HSE06 predicts that monoclinic Cl2 Cs1 In1 (C2/c) has a theoretical band gap of 3.23 eV. rev-vdW-DF2 predicts that SrPdAuAg (I-4m2) (remark: doubtful: it includes the strain energy of another functional's geometry) has an E$_{f}$ of -0.35 eV atom⁻¹. HSE06 gives hexagonal Al9 Ni2 Sr1 (P6/mmm) an E$_{f}$ of -0.40 eV atom⁻¹. r2SCAN gives BaLaS2F (P4/nmm) (-0.5% biaxial strain in the (100) plane) a volume of 26.0 Å3/atom.